Computed values

PBEsol gives Si: the Si(001) surface with 4 Cl added and 2 Si removed, structure e7b56e an E − E_start of -0.61 eV. r2SCAN predicts that SiC: 4H-SiC with 2 Al and 3 C added, and 2 Si removed, in charge state −1, structure 5e2050 has an E − E_start of -0.46 eV.